rev-vdW-DF2//r2SCAN+rVV10 run on 2,2,6,6-tetramethyl-3,5-heptanedione (enol) adsorbed on dried amorphous SiO2, with strained, exposed Si and 1.4 free OH per nm², 0.34 intact molecules per nm² (remark: the same calculation in r2SCAN+rVV10 missed its lab check; one small patch, and a learned potential made the glass; the surface is metastable, as it has a lower form) finished: electronic adsorption energy ΔE_ads, exothermic negative = -1.72 eV
rev-vdW-DF2//r2SCAN+rVV10 run on O2 on the diamond (100) (2×1) reconstructed surface with each dimer atom capped by one H, 0.99 intact molecules per nm² (remark: not checked against measurements) finished: electronic adsorption energy ΔE_ads, exothermic negative = -0.09 eV
rev-vdW-DF2//r2SCAN+rVV10 run on SiMe3(NEt2) adsorbed on hydroxylated monoclinic ZrO2(-111), with 4.5 bridging OH per nm², 0.75 intact molecules per nm² (remark: not checked against measurements) finished: electronic adsorption energy ΔE_ads, exothermic negative = -0.77 eV
RPBE run on adsorbed CH2 on clean CoSi2(111) with a Si–Co–Si triple layer as the outermost layer, 0.91 intact molecules per nm² (remark: not checked against measurements) finished: electronic adsorption energy ΔE_ads, exothermic negative = -3.98 eV